According to transition-state theory on optB88-vdW//r²SCAN+rVV10 (no better than guessing on published processes), the initial uptake of dicobalt hexacarbonyl tert-butylacetylene with no inhibitor on clean ruthenium (0001) versus OH-terminated amorphous SiO2 (4.1 OH/nm²) (precursor at 10 Pa) (remark: r2SCAN+rVV10 missed its lab check on sticking probabilities; first steps on ideal surfaces, not a film's selectivity; one patch of a glass that a learned potential made; the slab has a lower form; this approach missed its lab check on selectivity; uptake on Ru(0001) may be too high; uptake on SiO2 may be too low) has a lg of the substrate-to-substrate uptake rate ratio, Ru(0001) divided by SiO2, T = 250 °C of 8.6 and a lg of the substrate-to-substrate uptake rate ratio, Ru(0001) divided by SiO2, T = 350 °C of 7.9.